Ni2CuAl2 (P3m1, trigonal); PET-OMat-S (machine-learned potential); E_f -0.37 eV atom⁻¹
Cd5STe4 (R3m, rhombohedral); r2SCAN+D4 (remark: doubtful: it includes the strain energy of another functional's geometry); E_f -0.57 eV atom⁻¹
CaCu2O3 (Pmmn); optB88-vdW; E_f -1.65 eV atom⁻¹
TaRuSb (F-43m); PET-OMat-S (machine-learned potential); E_f -0.31 eV atom⁻¹
TiNb (Imma, orthorhombic); HSE06; E_f 0.09 eV atom⁻¹
Ca8AgAu3 (P422); PET-MAD-S 1.6 (machine-learned potential); E_f -0.50 eV atom⁻¹
LuZrCu2Ga2 (P-6m2, hexagonal); GGA-PBEsol; E_f -0.50 eV atom⁻¹
Ge2BiAsSe5 (Cm, monoclinic); r²SCAN; E_f -0.17 eV atom⁻¹
ZnHfO3 (R3c, rhombohedral); MACE-MPA-0 (machine-learned potential) (remark: doubtful); E_f -2.80 eV atom⁻¹
TaWAs2 (Imm2, orthorhombic); optPBE-vdW; E_f -0.14 eV atom⁻¹
MgAl2ZrO6 (P-3m1, trigonal); r2SCAN+rVV10; E_f -3.20 eV atom⁻¹
Zr5VC6 (P-3m1, trigonal); r2SCAN-L (remark: doubtful: it includes the strain energy of another functional's geometry); E_f -0.89 eV atom⁻¹
InGa3S2Se4 (Cm); r²SCAN; E_f -0.70 eV atom⁻¹
CaYCu2Ga4 (Amm2, orthorhombic); HSE06 (remark: doubtful: it includes the strain energy of another functional's geometry); E_f -0.48 eV atom⁻¹
Sr3ZnO4 (Cmmm, orthorhombic); TPSS (remark: doubtful: it includes the strain energy of another functional's geometry); E_f -2.29 eV atom⁻¹
Mg2ScAg (F-43m); r²SCAN; E_f -0.15 eV atom⁻¹
Ti2Pt3 (C2/m, monoclinic); rev-vdW-DF2 (remark: doubtful: it includes the strain energy of another functional's geometry); E_f -0.92 eV atom⁻¹
LiScNiSi (F-43m); HSE06; E_f -0.70 eV atom⁻¹
Ti2ZrC3 (Immm, orthorhombic); r²SCAN; E_f -0.98 eV atom⁻¹
TaNbMo3 (I4mm); HSE06; E_f -0.18 eV atom⁻¹
Ca4AsSe2Cl (I4/mmm); WC (remark: doubtful: it includes the strain energy of another functional's geometry); E_f -1.88 eV atom⁻¹
MgHgTh2N4 (Pmm2, orthorhombic); r²SCAN; E_f -1.04 eV atom⁻¹
Hf2Au2CuZnAl2 (P-4m2, tetragonal); r²SCAN; E_f -0.36 eV atom⁻¹
Pb6S3Se2Te (C2/m, monoclinic); TM (remark: doubtful: it includes the strain energy of another functional's geometry); E_f -0.54 eV atom⁻¹